Computed values

Measurements on Cs (Im-3m) find a C11 of 2.47 GPa (bcc, single crystal, 78 K), a C12 of 2.06 GPa (cubic, single crystal, 78 K) and a C44 of 1.48 GPa (bcc, single crystal, 78 K).
Q: What does BEEF-vdW give for bcc Cs (remark: from a calculation that gave no moduli)?
A: The c11 is 2.2 GPa, the c12 is 1.9 GPa, the c13 is 1.9 GPa, the c33 is 2.2 GPa, the c44 is 1.4 GPa and the c66 is 1.4 GPa.

Task: estimate the rev-vdW-DF2 result for LaAuSb2 in P4/nmm.
Answer: c11 112 GPa, c12 49.8 GPa, c13 55.2 GPa, c33 86.0 GPa and c66 43.1 GPa